Computed values

H2 adsorbed on Al-terminated RuAl(100) precovered with 5.6 I per nm² (1.07 nm² cell) was studied in RPBE//rev-vdW-DF2 (remark: the same calculation in rev-vdW-DF2 missed its lab check on clean surfaces; a stray imaginary mode, so a lower structure may lie near), where its binding energy to the surface (negative if bound) equals 0.03 eV and its ΔE_ads relative to the clean surface (positive = weaker adsorption) equals 0.02 eV.
dicobalt hexacarbonyl tert-butylacetylene adsorbed on bare rutile TiO2(110) (molecularly adsorbed at 0.65 per nm²) was studied in r²SCAN+rVV10 (remark: not checked against measurements; depends on the slab's thickness), where its ΔE_ads (negative means binding) equals -1.30 eV.
CH3 on Mo(110) with 1.8 preadsorbed CH2CHCHCH2 per nm² (supercell area of 1.12 nm²) was studied in RPBE//rev-vdW-DF2 (remark: the same calculation in rev-vdW-DF2 missed its lab check on clean surfaces; the layer has a lower arrangement that the search missed), where its binding energy to the surface (negative if bound) equals -1.94 eV and its ΔE_ads relative to the clean surface (positive = weaker adsorption) equals 0.10 eV.
Within r²SCAN+rVV10//rev-vdW-DF2, Si3H8 adsorbed on Co/Si-terminated CoSi(100) precovered with 1.9 (EtCp) per nm² (supercell area of 1.56 nm²) (remark: the same calculation in rev-vdW-DF2 missed its lab check on clean surfaces; it may split as it lands; the slab's lower magnetic state isn't used) is found to have a binding energy to the surface (negative if bound) of -3.38 eV.
TiF4 adsorbed on clean cubic TaN(100) (distorted) (molecularly adsorbed at 0.65 per nm²) was studied in rev-vdW-DF2 (remark: the same calculation in r2SCAN+rVV10 missed its lab check; the thin slab distorts; the surface is metastable, as it has a lower form), where its ΔE_ads (negative means binding) equals -3.37 eV.
(CH3)3CNH2 adsorbed on Ru(0001) precovered with 7.9 CO per nm² (1.02 nm² cell) was studied in RPBE//rev-vdW-DF2 (remark: the same calculation in rev-vdW-DF2 missed its lab check on clean surfaces), where its binding energy to the surface (negative if bound) equals 0.50 eV and its ΔE_ads relative to the clean surface (positive = weaker adsorption) equals 0.80 eV.
Within r²SCAN+rVV10//rev-vdW-DF2, N2O on Rh(111) with 3.0 preadsorbed CH2CHCH2 per nm² (supercell area of 1.01 nm²) (remark: the same calculation in rev-vdW-DF2 missed its lab check on clean surfaces; the slab's lower magnetic state isn't used) is found to have a binding energy to the surface (negative if bound) of -0.94 eV and a ΔE_ads relative to the clean surface (positive = weaker adsorption) of -0.15 eV.
Within HSE06-D3//r²SCAN+rVV10, SiH3(NMe2) adsorbed on zinc-blende ZnS(110), with one H2S for each top Zn, a third of them split into SH and H (molecularly adsorbed at 0.82 per nm²) (remark: not checked against measurements; the surface is metastable, as it has a lower form; at best metastable, as a reacted form is lower in r2SCAN+rVV10) is found to have a ΔE_ads (negative means binding) of -0.60 eV.
Within r²SCAN+rVV10//rev-vdW-DF2, SiH3Cl adsorbed on Si-terminated Mo3Si(110) precovered with 17.0 O per nm² (supercell area of 1.35 nm²) (remark: the same calculation in rev-vdW-DF2 missed its lab check on clean surfaces; the surface itself rearranges; the layer rearranges into a lower form than its reference; it may split as it lands; the search may have missed a lower arrangement of the layer; may include a further rebuilding of the surface) is found to have a binding energy to the surface (negative if bound) of -0.38 eV.
CH3OH adsorbed on tetragonal MoSi2(110) with mixed Mo/Si termination was studied in r²SCAN+rVV10//rev-vdW-DF2 (remark: the same calculation in rev-vdW-DF2 missed its lab check), where its binding energy to the surface (negative if bound) equals -0.96 eV and its ΔEf (vs. CH4(g), H2O(g), H2(g)) equals 0.32 eV.
the C2H2–TiSi2(131) adsorption system (Strukturbericht C54 substrate, Si/Ti termination, Miller indices in the a < b < c setting) was studied in RPBE//rev-vdW-DF2 (remark: the same calculation in rev-vdW-DF2 missed its lab check), where its binding energy to the surface (negative if bound) equals -2.25 eV and its formation energy w.r.t. CH4(g) + H2(g) equals 2.29 eV.
Within rev-vdW-DF2, HCOOH* on F-precovered Ir(211), 12.8 F nm⁻² (supercell area of 1.09 nm²) (remark: this method missed its lab check on clean surfaces) is found to have a binding energy to the surface (negative if bound) of -1.15 eV and a ΔE_ads relative to the clean surface (positive = weaker adsorption) of -0.04 eV.
Within optB88-vdW//rev-vdW-DF2, the CH3NCH2 adsorbate on the silicon-terminated (10-12) face of NbSi2 already covered by 13.7 additional silicon atoms per square nanometer (supercell area of 1.53 nm²) (remark: the same calculation in rev-vdW-DF2 missed its lab check on clean surfaces; the surface itself rearranges; the layer rearranges into a lower form than its reference) is found to have a binding energy to the surface (negative if bound) of -1.87 eV and a ΔE_ads relative to the clean surface (positive = weaker adsorption) of -0.02 eV.
Within r²SCAN+rVV10//rev-vdW-DF2, AlH3(N(CH3)3) adsorbed on Al/Co-terminated CoAl(110) precovered with 17.6 Co per nm² (0.91 nm² cell) (remark: the same calculation in rev-vdW-DF2 missed its lab check on clean surfaces; the energy of spin polarization is rev-vdW-DF2's; an adsorbed state may be short-lived; it may split as it lands; the slab's lower magnetic state isn't used) is found to have a binding energy to the surface (negative if bound) of -3.58 eV.
SiH3(NMe2) adsorbed on fluorinated bixbyite In2O3(111), with 10.1 F per nm² (coverage 0.56 per nm², intact) was studied in r²SCAN+rVV10 (remark: not checked against measurements; one of several forms of this termination), where its ΔE_ads (negative means binding) equals -1.31 eV.
Within RPBE-D3//r²SCAN+rVV10, TaCl5 on clean β-Si3N4(0001) (molecularly adsorbed at 0.67 per nm²) (remark: not checked against measurements; partly dissociated, with a bond stretched by over 18%; the surface is metastable, as it has a lower form) is found to have a ΔE_ads (negative means binding) of -3.94 eV.
Within HSE06-D3//r²SCAN+rVV10, hexafluoroacetylacetone (enol) adsorbed on bare wurtzite ZnO(10-10) (molecularly adsorbed at 0.75 per nm²) (remark: not checked against measurements; at best metastable, as a reacted form is lower in r2SCAN+rVV10) is found to have a ΔE_ads (negative means binding) of -1.93 eV.
Si2Cl6 on the 2×1 Ge(100) surface, each dimer half OH- and half H-terminated, with the OH ends all on one side of the row (molecularly adsorbed at 0.78 per nm²) was studied in ωB97M-V//r²SCAN+rVV10 (remark: not checked against measurements; partly dissociated, with a bond stretched by over 18%), where its ΔE_ads (negative means binding) equals -0.92 eV.
Within optB88-vdW//rev-vdW-DF2, AlH3(N(CH3)3) adsorbed on Al/Ni-terminated NiAl(110) precovered with 2.1 PF3 per nm² (0.94 nm² cell) (remark: the same calculation in rev-vdW-DF2 missed its lab check on clean surfaces) is found to have a binding energy to the surface (negative if bound) of -2.08 eV and a ΔE_ads relative to the clean surface (positive = weaker adsorption) of -0.25 eV.
Al(CH3CH(CH2)CH3)2(CH3O) adsorbed on Al-terminated D023-ZrAl3(110) was studied in r²SCAN+rVV10//rev-vdW-DF2 (remark: the same calculation in rev-vdW-DF2 missed its lab check; some starts fell apart, so it may be short-lived), where its binding energy to the surface (negative if bound) equals -2.41 eV and its formation energy w.r.t. Al(s) + CH4(g) + H2O(g) + H2(g) equals 3.88 eV.
CF2/α-quartz SiO2(0001) (9.7 F nm⁻²) (molecularly adsorbed at 0.70 per nm²) was studied in rev-vdW-DF2//r²SCAN+rVV10 (remark: not checked against measurements; at best metastable, as a reacted form is lower in r2SCAN+rVV10), where its ΔE_ads (negative means binding) equals -0.17 eV.
Within RPBE-D3//r²SCAN+rVV10, EtSH adsorbed on GaAs(100)-(2×2), ending in As dimers with one H each (coverage 0.78 per nm², intact) (remark: not checked against measurements) is found to have a ΔE_ads (negative means binding) of -0.42 eV.
MeNH2 adsorbed on bare monoclinic HfO2(-111) (molecularly adsorbed at 0.76 per nm²) was studied in RPA@PBEsol//r²SCAN+rVV10 (remark: not checked against measurements), where its ΔE_ads (negative means binding) equals -1.47 eV.
Within RPBE//rev-vdW-DF2, AlH3(N(CH3)3) adsorbed on Al-terminated Al3Ta(110) precovered with 8.6 CH3O per nm² (supercell area of 1.4 nm²) (remark: the same calculation in rev-vdW-DF2 missed its lab check on clean surfaces; an adsorbed state may be short-lived; it may split as it lands; the layer has a lower arrangement that the search missed) is found to have a binding energy to the surface (negative if bound) of 0.17 eV.